Pt7Li4As6 (Im-3m, cubic)
functional: DFT-r2SCAN
remark: with spin-orbit coupling
energy relative to competing phases: 34 meV/atom

Ir15AcLa15TlO48 (P1, triclinic)
functional: r2SCANh
remark: with spin-orbit coupling
energy relative to competing phases: 55 meV/atom

TiAl23GdSi5O48 (Pm, monoclinic)
functional: DFT-r2SCAN
energy relative to competing phases: 78 meV/atom

TcCuO4 (P3_121, trigonal)
functional: DFT-r2SCAN
energy relative to competing phases: 22 meV/atom

IrPt2Al2 (I4/mmm)
functional: DFT-r2SCAN
remark: with spin-orbit coupling
energy relative to competing phases: 35 meV/atom

Al17P18H3 (Cm, monoclinic)
functional: DFT-r2SCAN
energy relative to competing phases: 23 meV/atom

Zr5Sc2GeSe14 (P-1, triclinic)
functional: DFT-r2SCAN
energy relative to competing phases: 30 meV/atom

Zr7HfSi10Se2 (Amm2, orthorhombic)
functional: DFT-r2SCAN
energy relative to competing phases: 8 meV/atom
cohesive energy: 5.83 eV atom⁻¹
electronic DOS g(EF): 0.27 per eV per atom

Sc3KS5 (Pnma, orthorhombic)
functional: r2SCAN+rVV10
energy relative to competing phases: 39 meV/atom

Si4O7Te (P-3, trigonal)
functional: DFT-r2SCAN
energy relative to competing phases: 54 meV/atom

Cd3Sr3Si4O14 (P1, triclinic)
functional: DFT-r2SCAN
energy relative to competing phases: 32 meV/atom

Hf7TeO16 (P2_1, monoclinic)
functional: DFT-r2SCAN
energy relative to competing phases: 19 meV/atom

Y2Mg2NiCuBi4 (R3m)
functional: HSE06+D3
energy relative to competing phases: 26 meV/atom

Sb2TeSe3 (P2_1/m, monoclinic)
functional: r2SCAN+rVV10
energy relative to competing phases: 47 meV/atom

Rb2Na4Ba6Sr3Te12 (P-3m1)
functional: vdW-DF-cx
energy relative to competing phases: 48 meV/atom

Zr36OsAu17C18 (P-6m2)
functional: DFT-r2SCAN
remark: with spin-orbit coupling
energy relative to competing phases: 101 meV/atom